Calculated properties

Fe4Pd3Ni (C2/m, No. 12) was studied in HSE06, where its density of states within about 0.2 eV of the Fermi level equals 0.349 states/eV per atom, its spin polarisation near the Fermi level equals -32.04 % and its largest spin moment on one atom equals 3.469 μB.